With DFT (r2SCAN), we obtain for the Ti-Ru-Rh-Al compound TiRu<sub>2</sub>RhAl<sub>2</sub> (P4mm) a heat of formation of -0.9 eV per atom.
Calculations on P2-type CoNaO<sub>2</sub> with RPA@r2SCAN (remark: doubtful: it includes the strain energy of another functional's geometry) yield a heat of formation of -1.5 eV per atom.
With PET-MAD-S 1.6 (machine-learned potential), we obtain for the cesium magnesium mercury arsenide CsMg<sub>2</sub>Hg<sub>2</sub>As<sub>3</sub> (Pmmm) a heat of formation of -0.5 eV per atom.
Calculations on sillimanite (Al<sub>2</sub>SiO<sub>5</sub>) with DFT (r2SCAN) yield a heat of formation of -3.3 eV per atom. Experiment gives it a formation enthalpy of -2585.8 kJ/mol, or -3.35 eV/atom (sillimanite, 298.15 K).